Crystal, Symmetry, Method, Formation energy [eV/atom]
AlNi5, "P4/mmm, no. 123", MS-B86bl, -0.2
InAl2GaP3Sb, Imm2, r2SCAN, -0.4